crystal & theory & shortest Ba-C distance (centre to ligand) [Å] & longest Ba-C distance (centre to ligand) [Å] & intrinsic atomic orbital charge on the central Ba [e] & Bader charge on the central Ba [e] \\
\hline
gaseous Ba(EtCp)2 & PBE0-D3(BJ) & 2.894 & 2.950 & 1.91 & 1.44 \\
gaseous Ba(iPrCp)2 & PBE0-D3(BJ) & 2.896 & 2.955 & 1.91 & 1.44 \\
gaseous Ba(allyl)2 & PBE0-D3(BJ) & 2.850 & 2.898 & 1.92 & 1.47 \\